| Compound | Symmetry | Case | Method | Remark | Calculated band gap [eV] | measured |
|---|---|---|---|---|---|---|
| Al1 B1 N2 | P3m1 | - | HSE06@PBE | - | 5.54 | - |
| Br1 H1 Hf1 Se1 | R3m | sheet, 3 layers thick | HISS+SOC | - | 0.42 | - |
| Sc-Zr-Ni compound ScZr2Ni2 | P4/mbm | (100) face, film thickness 3.6 Å | HSE12s | - | 0.00 | - |
| Hf4VC5 (hafnium vanadium carbide) | I4/mmm | (001) face, film thickness 11.2 Å | r²SCAN | - | 0.00 | - |
| NaMg2AlSe4 | I-42m | (100) surface, 9.4 Å film | HSE06 | - | 2.50 | - |
| Ta2Mn3Au | P63/mmc | - | HSEsol | - | 0.00 | - |
| Zr-Ti-Zn compound Zr5TiZn6 | Cmmm | (010) face, film thickness 13.8 Å | HSE12 | - | 0.00 | - |
| Au2 Ca1 Cu1 In3 Y2(110) slab | Amm2 | film thickness 7.1 Å | HISS | - | 0.00 | - |
| CdSn4Se5 (cadmium tin selenide) | I4/m | (110) face, film thickness 13.2 Å | HSE06 | - | 0.94 | - |
| Nb-Cr-W compound Nb5CrW4 | Cm | - | HSE06 | - | 0.00 | - |
| Al1 Po2 Tl1 | I4/mcm | - | HSE06 | - | 0.43 | - |
| Al1 P1 S1 Zn1 | - | (11-20) film, approximately 13 Å thick, indexed in the ordered unit cell, with As on the outermost P sites | sX-LDA | - | 2.15 | - |
| Ba2 F2 Li1 Na1 Te2 | P-4m2 | - | HSE06 | - | 3.53 | - |
| Bi4Y3InO12 (bismuth yttrium indium oxide) | P1 | - | HSE06 | - | 4.22 | - |
| Cd2 In3 P3 Se3 Zn1 | Cm | - | M06-HF | - | 6.14 | - |
| low-temperature orthorhombic sodium cyanide(001) slab | Pmmn | film thickness 4.9 Å | MS1 | - | 5.70 | - |
| K2LiInAs2 | Cmce | (110) surface, 4.9 Å film | HSE12s | - | 1.12 | - |
| Cd2SnPbP4 | I-4 | - | PBEsol | - | 0.00 | - |
| SnS | P212121 | (001) surface, 13.9 Å film | r²SCAN | - | 1.34 | bulk SnS (Pnma): band gap = 1.08 eV (300 K, optical absorption) |
| As3 Ga5 P1 Sb1(010) slab | Cm | film thickness 6.0 Å | HSE06 | - | 0.78 | - |
| Ge2 Si1 Ti3 Zr3(10-10) slab | P-62m | film thickness 18.2 Å | HSE06 | - | 0.00 | - |
| Zr-Ti-In compound Zr4TiIn3 | I4/mmm | (100) face, film thickness 4.3 Å | HSE03 | - | 0.00 | - |
| Li4 S1 Se1(101) slab | P4/mmm | film thickness 10.0 Å | HSE06 | - | 4.13 | - |
| Zr3Ag5 | - | (110) film, about 7 Å thick | optB88-vdW | - | 0.00 | - |
| TaCo2B4 (tantalum cobalt boride) | Immm | (001) face, film thickness 18.5 Å | HISS | - | 0.00 | - |
| Fe3Al2Ge (iron aluminum germanide) | P6_3/mmc | - | LDA | - | 0.00 | - |
| S1 Se3 Sr4(010) slab | P2/c | film thickness 8.7 Å | vdW-DF3-opt1 | - | 1.85 | - |
| IrPd2AgO6 (iridium palladium silver oxide) | R3 | - | HISS+SOC | doubtful | 0.81 | - |
| Al1 Ga2 Nb4 O16 Sc1 | P1 | - | CAM-B3LYP | - | 7.97 | - |
| Mn2Ge (manganese germanide) | P6_3/mmc | (10-10) face, film thickness 14.2 Å | HSE06 | - | 0.00 | - |
| Heusler-type trimanganese silicide(110) slab | - | film thickness 7.9 Å | LDA | - | 0.00 | bulk Mn3Si (Fm-3m): band gap = 0 eV (metallic, no gap) |
| Fe1 Nb2 S5 Te1 | Cm | - | rVV10 | - | 0.00 | - |